Formula  Symmetry  System  Functional  Remark  Result  measured
Ca4Nb2O9  P-3c1, No. 165  -  HSE  -  lattice thermal conductivity along the most conductive direction at 300 K from the Boltzmann transport equation with HSE06 4.58 W/m-K  -
NbMo  Cmmm, No. 65  -  r²SCAN  -  lowest principal value of ρe-ph at 300 K from r2SCAN with any correction for spin-orbit interaction 5.07 μΩ·cm  -
MgS2O7  P-1, No. 2  -  r²SCAN  -  net magnetic moment μ 0.0 μ_B/atom  -
Al3O3(PO4)  R3m  -  r²SCAN  -  ΔHf -3.0 eV per atom  -
GaAl4Sb5  I-4, No. 82  -  HSE  -  theoretical direct band gap 2.01 eV  Al0.8Ga0.2Sb (alloy, F-43m): band gap 1.49 eV (300 K, cast ingot, p-type 8.6e17 to 2.8e18 cm-3, optical)
Ba4Sn2Bi5  P2/m, No. 10  -  r²SCAN  -  hyperbolic bandwidth 0.00 eV; metric chroma (C*) 2; CIELAB L* 75; a* (+ red, − green) -1; b* (yellowness/blueness) 2; minimum ħω_p over polarizations 2.27 eV  -
Ni3AgN  Pm-3m, No. 221  -  r²SCAN  -  B0 207 GPa  -
MnTa3Se8  P-3m1, No. 164  -  r²SCAN+rVV10  the magnetic order is undecided  net magnetic moment μ 0.0 μ_B/atom  -
CsGaS2-mC16  C2/c, No. 15  -  derived from AMSET without the carriers' screening of phonons (r²SCAN's bands fitted to HSE06's, with spin-orbit coupling), and from the phonons' Boltzmann equation (r²SCAN+rVV10)  -  maximum n-type thermoelectric figure of merit at 600 K (κL scaled from 300 K) 0.333  -
orthorhombic GeS2  -  -  r²SCAN+rVV10  -  mass density 2.99 g cm⁻³; energy above the convex hull of competing phases 6 meV atom⁻¹; E_coh 3.80 eV per atom  density 3.01 g/cm³ (orthorhombic); GeS2 (phase not stated): cohesive energy 3.63 eV per atom (heats of formation)
Li2CdO2  P-3m1  -  HSE  -  ΔHf -1.5 eV per atom  -
Ru2Si3  Pbcn, No. 60  temperature: 300, mass of: Si, mass: 72.6  Boltzmann equation in r²SCAN, with Si's mass set to 72.6  -  directionally averaged κL at 300 K from the r2SCAN phonon BTE with one element's mass altered 1.87 W/m-K; largest eigenvalue of κ_lat (r2SCAN, phonon BTE, T = 300 K, one element's mass altered) 2.26 W/m-K; minimum over directions of the lattice thermal conductivity κl at 300 K from r2SCAN Boltzmann transport with mass substitution on one element 1.53 W/m-K; ratio of maximum to minimum directional lattice thermal conductivity at 300 K from the Boltzmann transport equation with r2SCAN and an altered atomic mass for one element 1.48; isotopically pure average lattice thermal conductivity at 300 K (r2SCAN, BTE, one element's mass changed) 1.91 W/m-K; average frequency-normalised phonon broadening at 300 K from Boltzmann transport in r2SCAN with a modified mass for one element 2.30 %  -
Zr2MnFe3  R-3m, No. 166  -  r²SCAN  -  B0 133 GPa  -
Sr2P2S6  P21/c  -  r²SCAN  -  shear modulus μ 17 GPa; Young's modulus of elasticity 43 GPa  -
ZnGa4As4S  R3m, No. 160  -  r²SCAN+rVV10  -  net magnetic moment μ 0.0 μ_B/atom  -
WCl4  C2/m, No. 12  -  BSE on r²SCAN  -  Cl K-edge linear dichroism 0.28 Mb; E_CBM − E_peak for the first Cl K-edge XANES peak (BSE) 1.7 eV  -
Bi2SnSe4  R-3m, No. 166  -  AMSET without the carriers' screening of phonons (r²SCAN's bands fitted to HSE06's, with spin-orbit coupling)  -  μp at 600 K from AMSET 47 cm²/(V s); (S²σ)_max for hole doping (AMSET, T = 600 K) 28.6 μW/(cm K²); AMSET thermopower at 600 K for 10¹⁹ cm⁻³ hole doping 210 μV K⁻¹; dimensionless figure of merit at 600 K, optimized over hole concentration, for an assumed phonon thermal conductivity 0.92; μh (AMSET, 600 K, second-best axis) 46 cm²/(V s); Fröhlich scattering rate for holes in the pristine material at 600 K 119.3 per ps  -
CdBe4Te5  I-4m2  -  HSEsol, of the electrons alone, at long wavelengths  -  birefringence 0.036; n 2.648  -
Sb4O5I2  P21/c, No. 14  (100) surface  r²SCAN+D4  -  valence band maximum below the vacuum level 6.4 eV  -
chalcopyrite ZnSiAs2  -  -  HSE  -  theoretical band gap 1.8 eV  band gap 1.7 eV (chalcopyrite, 300 K, direct)
BiCuTe2  P3m1, No. 156  -  r²SCAN+rVV10  -  atomic volume 29 Å3/atom  -
ZrTiC  Imma, No. 74  -  GGA-PBEsol  -  mass density 5.59 g cm⁻³; energy above the convex hull of competing phases 30 meV atom⁻¹; density of states at the Fermi level 0.35 per eV per atom  -
Pb2Se3  P-3m1  (11-20) surface  r²SCAN+rVV10  -  surface energy per unit area 0.3 J m-2  -
Na2Mg2Si5O13  C2/m, No. 12  -  r²SCAN  -  theoretical band gap 5.3 eV  -